Task: estimate the r2SCAN+rVV10 result for an O dangling bond (backed by one Al) near the interface of amorphous Al2O3 on monolayer WSe2 (1.0 Å into the amorphous Al2O3 from interface 2, Fermi level at the VBM of monolayer WSe2, against H2 molecules) (remark: one site in one model; a nearby site is lower; a lower state of another sort isn't counted; the defect moves or rebonds away from this site; not checked against measurements).
Answer: formation energy of the charge state -1 defect from the hydrogen-passivated site 2.21 eV

Task: estimate the HISS result for a Ge dangling bond (backed by three O) near the interface of nitrided GeO2 on Ge(001) (5.1 Å into the amorphous GeO2 from interface 1, Fermi level at the VBM of Ge, against H2 molecules) (remark: one site in one model; not checked against measurements).
Answer: formation energy of the charge state 0 defect from the hydrogen-passivated site 1.45 eV and formation energy of the charge state -1 defect from the hydrogen-passivated site 2.16 eV

Q: What does HISS give for a near-interface N dangling bond back-bonded to two Si and one Al for Si3N4 on polar Al0.25Ga0.75N faces (1.1 Å into the amorphous Si3N4 from interface 1, the metal face, (0001), of Al0.25Ga0.75N against Si3N4, Fermi level at the VBM of Al0.25Ga0.75N, against H2 molecules) (remark: one site in one model; the carrier is trapped on other atoms nearby; not checked against measurements)?
A: The formation energy of the charge state 0 defect from the hydrogen-passivated site is 2.31 eV.

Task: estimate the HISS result for a Si dangling bond (backed by three Si, a centre of the Pb family) near the interface of Si(001) with a nitrided SiO2 layer (1.0 Å into the Si from interface 1, Fermi level at the VBM of Si, against H2 molecules) (remark: one site in one model; not checked against measurements).
Answer: formation energy of the charge state +1 defect from the hydrogen-passivated site 1.15 eV, formation energy of the charge state 0 defect from the hydrogen-passivated site 1.01 eV and formation energy of the charge state -1 defect from the hydrogen-passivated site 2.39 eV

Q: What does HISS give for an N(Si)2 dangling-bond defect near the Si(001)/Si2N2O interface (4.7 Å into the amorphous Si2N2O from interface 2, Fermi level at the VBM of Si, against H2 molecules) (remark: one site in one model; not checked against measurements)?
A: The formation energy of the charge state 0 defect from the hydrogen-passivated site is 2.93 eV and the formation energy of the charge state -1 defect from the hydrogen-passivated site is 2.85 eV.

Q: What does r2SCAN meta-GGA give for a Si dangling bond back-bonded to three Si atoms near the interface of a Si(001)/SiO2/Hf0.5Zr0.5O2 stack (0.7 Å into the Si from interface 4, the lower (001) face of Si against SiO2, Fermi level at the VBM of Si, against H2 molecules) (remark: one site in one model; a lower electronic state wasn't relaxed; not checked against measurements)?
A: The formation energy of the charge state +1 defect from the hydrogen-passivated site is 1.20 eV.

Q: What does HISS give for a Si dangling bond (backed by two Si and one O) near the interface of HfO2/SiO2 on Si(001) (model 2) (0.6 Å into the Si from interface 4, the lower (001) face of Si against SiO2, Fermi level at the VBM of Si, against H2 molecules) (remark: one site in one model; not checked against measurements)?
A: The formation energy of the charge state +1 defect from the hydrogen-passivated site is 1.14 eV, the formation energy of the charge state 0 defect from the hydrogen-passivated site is 1.45 eV and the formation energy of the charge state -1 defect from the hydrogen-passivated site is 2.94 eV.

Q: What does HSE06 hybrid DFT give for an O dangling bond (backed by one Si) near the interface of SiO2 on the polar faces of 4H-SiC (3.3 Å into the amorphous SiO2 from interface 1, the Si face, (0001), of 4H-SiC against SiO2, Fermi level at the VBM of 4H-SiC, against H2 molecules) (remark: one site in one model; not checked against measurements)?
A: The formation energy of the charge state 0 defect from the hydrogen-passivated site is 3.27 eV and the formation energy of the charge state -1 defect from the hydrogen-passivated site is 4.36 eV.